DFT results

- Co20TaSe42 [P-3, #147]: r2SCAN+rVV10 B_0 69 GPa